DFT results

Formula  Space group  Case  Functional  Remark  net spin moment [μ_B/atom]
ErNiC2  Amm2  (010) surface, 4.5 Å film  DFT-PBEsol  doubtful  0.61
CrAgCuCs₂Te₄  Cm  -  r2SCAN+rVV10  -  0.31
TiMn2Sb  Fm-3m  (110) surface, 8.5 Å film  DFT-r2SCAN  doubtful  1.41
MoWIn2O8  P-1  -  DFT-PBEsol  -  0.09
(100)-oriented AlNiCo₂ surface  I4̄m2  7.3 Å film  DFT-PBEsol  -  0.67
ordered Hf₀.₅Zr₀.₅Ag  -  slab model of the (110) surface, about 7 Å thick, with Ti for the outermost Zr  DFT-r2SCAN  -  0.31
Cu₅Co₂  C2/m  -  DFT-r2SCAN  -  0.50
FeGe₂  -  slab model of the (100) surface, about 9 Å thick, with Pb for the outermost Ge  DFT-PBEsol  -  0.46
(112̄0)-oriented CuNi₂Ru surface  R3m  6.4 Å film  DFT-r2SCAN  doubtful  0.61
Rh2Cu3Ni3Pd4  I4/mmm  -  DFT-r2SCAN  -  0.43
V2Pd5  C2/c  (001) surface, 7.0 Å film  DFT-PBEsol  -  0.08
VMo₂Se₅Te  Cm  -  HSE12s  -  0.11
(110)-oriented Al₄Cu₃Mn surface  P4/mmm  6.2 Å film  DFT-r2SCAN  -  0.42
(112̄0)-oriented AuNiPd₂ surface  R3̄m  9.6 Å film  DFT-PBEsol  -  0.33
BaSrUCoO6  F-43m  -  PBEsol+SOC  -  0.30
Rh₅Cr₂  -  slab model of the (001) surface, about 10 Å thick ({11-23} on the underlying hexagonal axes)  DFT-r2SCAN  doubtful  0.46
VZr₂Se₆  R3̄  2D slab, 2 layers  r2SCAN+D3(BJ)  -  0.12
Au₃Ti₂  P4/nmm  -  DFT-HSE06  -  0.13
V7Co6  -  (10-11) film, about 8 Å thick, with Rh for the outermost Co  DFT-PBEsol  doubtful: the cells may differ in a second way, such as a distortion that only some of them made, so their differences needn't come from the stated change  0.22
Al₂TbGe₂  P3̄m1  -  HISS  -  1.09
SnVS₄  P2₁/c  -  DFT-PBEsol  -  0.19
CuPtFe  Imm2  -  DFT-HSE06  -  1.24
CoZrTiSi₂  F222  -  N12  -  0.17
Fe2NiAs  I4/mmm  -  BLYP  -  1.33